DFT results

* (111) BaF₂ surface, reaction BaI2* → Ba vacancy + BaI2(g) at a top Ba atom (originally bonded to 7 F), in-plane supercell area: 1.48 nm2: rev-vdW-DF2//r2SCAN+rVV10 (remark: not checked against measurements; a state may be metastable) energy cost of releasing the etch product from the surface into the gas phase 5.38 eV
* fluorinated α-Al2O3(0001), with 10.2 F per nm², reaction Al(Me2amd)3* → Al vacancy + Al(Me2amd)3(g) (Me2amd = N,N'-dimethylacetamidinate) at a top Al atom (originally bonded to 3 F and 3 O), in a rebuilt form of the surface, 1.37 nm² cell: rev-vdW-DF2//r2SCAN+rVV10 (remark: not checked against measurements; a state may be metastable; the surface has many rebuilt forms, and lower ones may exist) energy cost of releasing the etch product from the surface into the gas phase 5.08 eV